{"compound": "rhombohedral CaY2ZrO6", "space_group": "R3", "method": "DFT-HSE06", "calculated smallest direct gap [eV]": 6.434}
{"compound": "tetragonal SrMnHgGa2", "space_group": "P4/mmm", "method": "DFT-r2SCAN", "volume [Å³ per atom]": 23}
{"compound": "tetragonal Ba2Pd4AuSb3", "space_group": "P-4m2", "method": "AM05", "volume [Å³ per atom]": 23}
{"compound": "tetragonal MgCdTe2", "space_group": "P-4m2", "method": "DFT-r2SCAN", "hole mass (harmonic mean over directions) [m_e]": 0.347, "shear modulus (Hill average) [GPa]": 13.90, "Young's modulus (Hill average) [GPa]": 37.30, "elastic constant C11 [GPa]": 61.87, "elastic constant C12 [GPa]": 22.68}